{"compound": "a-In-Zn-O (cation ratio In:Zn = 1:1)", "system": "O atom (bonded to 3 In and 1 Zn; 2.59 Å from the defect) at an O vacancy holding two H (charge 0; as two H on metals; the missing O was bonded to 4 In; nearest metals In at 2.1 Å, In at 2.2 Å, In at 2.2 Å, In at 2.3 Å and Zn at 3.5 Å)", "method": "HSE06 on r²SCAN geometries", "remark": "such values missed their lab check; a learned potential made the glass; the sign means little, as η is near 1", "quadrupole coupling C_Q of ¹⁷O [MHz]": -3.16}
{"compound": "amorphous In-Ga-Zn oxide (In:Ga:Zn = 2:1:1)", "system": "O atom (bonded to 3 In and 1 Zn; 2.75 Å from the defect) at an O vacancy holding one H (charge -1; as H on metal; the missing O was bonded to 2 In and 2 Zn; nearest metals Zn at 1.5 Å, In at 2.1 Å, In at 2.2 Å, Zn at 2.4 Å and In at 3.4 Å)", "method": "LAK on r²SCAN geometries", "remark": "such values missed their lab check; a learned potential made the glass; it may ionize in a larger cell; metals trap two of the electrons, and in HSE06 such forms are almost never as stable as charge +1", "quadrupole coupling C_Q of ¹⁷O [MHz]": 1.29}